Simulation summary

[MS0] hexagonal Ta (No. 194): density of states within about 0.4 eV of the Fermi energy = 0.719 states/eV per atom
[GW (G0W0 from r2SCAN)] orthorhombic Hg3MgTe4 (No. 31), neutral Te-on-Hg antisite defect (Te_{Hg}) (site 2 of 2), 32-atom supercell: theoretical maximum bandgap in the neighbourhood of the Fermi energy = 0.804 eV, theoretical gap between the highest occupied and lowest unoccupied levels = 0.804 eV
[DFT (LDA)] tetragonal Fe3Mn (No. 139), (100) surface, 3.4 Å thick film: vacuum work function = 4.05 eV
[hybrid DFT (HSE06)] hexagonal GaIn2Mg6 (No. 189), (10-10) surface, 6.9 Å thick film (remark: doubtful: the k-mesh, or the interpolation on it, may be too coarse): density of states within about 0.2 eV of the Fermi energy = 0.183 states/eV per atom